r2SCAN+rVV10 gives the reaction HfCl4 → HfCl3* + Cl* at a full inhibitor layer of 1,2,4-triazole (bound by triazole + OH* → C2H2N3* + H2O; 4.2 per nm²) on amorphous HfO2 with 6.7 OH per nm² (1.19 nm² cell) (remark: not checked against measurements; one patch of a glass that a learned potential made) a TS energy relative to separated reactants of 0.72 eV, a reaction barrier from the adsorbed state of 2.12 eV, a ΔE‡ shift of the TS level by the inhibitor (inhibited − uninhibited, best site on each) of 3.00 eV and a ΔE_rxn (separated reactants → adsorbed products) of -0.23 eV. optB88-vdW//r2SCAN+rVV10 gives the reaction Ru(EtCp)2 → C14H17Ru* + H* (by C-H scission; Ru(EtCp)2 = bis(ethylcyclopentadienyl)ruthenium) at a full inhibitor layer of 1,2,4-triazole (bound by triazole → C2H2N3* + ½ H2; 5.4 per nm²), less one molecule per cell, on bare Cu(111) slab (slab cell with a surface area of 1.48 nm²) (remark: not checked against measurements; an unconfirmed saddle; the inhibitors move aside, over an unknown barrier) a TS energy relative to separated reactants of 1.39 eV, a reaction barrier from the adsorbed state of 2.33 eV and a ΔE‡ shift of the TS level by the inhibitor (inhibited − uninhibited, best site on each) of 1.22 eV. optB88-vdW//r2SCAN+rVV10 predicts that the reaction [C3H4F3S]* + MoCl5 → Cl* + [C3H4F3S]MoCl4 at a full inhibitor layer of CF3C2H4SH (bound by CF3C2H4SH → C3H4SF3* + ½ H2; 5.6 per nm²), less one molecule per cell, on pristine (100) surface of TiN (slab cell with a surface area of 1.78 nm²) (remark: not checked against measurements; from a constrained structure, not a true saddle; the top may be a constrained point on the way into the layer) has a TS energy relative to separated reactants of 0.68 eV. r2SCAN+rVV10 gives the reaction Hf(NMe2)4 → C8H23HfN4* + H* (by C-H scission; Hf(NMe2)4 = tetrakis(dimethylamido)hafnium) at a full inhibitor layer of benzenethiol (bound by PhSH → C6H5S* + ½ H2; 2.0 per nm²), less one molecule per cell, on bare W(110) slab (slab cell with a surface area of 1.48 nm²) (remark: not checked against measurements) a TS energy relative to separated reactants of -1.98 eV, a reaction barrier from the adsorbed state of 0.36 eV, a ΔE‡ shift of the TS level by the inhibitor (inhibited − uninhibited, best site on each) of 1.64 eV and a ΔE_rxn (separated reactants → adsorbed products) of -2.70 eV. optB88-vdW//r2SCAN+rVV10 gives the reaction HfCl4 → HfCl3* + Cl* at a full inhibitor layer of 1-octanethiol (bound by OctSH → C8H17S* + ½ H2; 5.7 per nm²) on bare Ru(0001) (1.57 nm² cell) (remark: not checked against measurements; the top may be a constrained point on the way into the layer) a TS energy relative to separated reactants of 2.90 eV and a ΔE‡ shift of the TS level by the inhibitor (inhibited − uninhibited, best site on each) of 5.14 eV.